DFT results

1. CuPdTe4 (P2/m): DFT-r2SCAN cell volume per atom 25 Å³/atom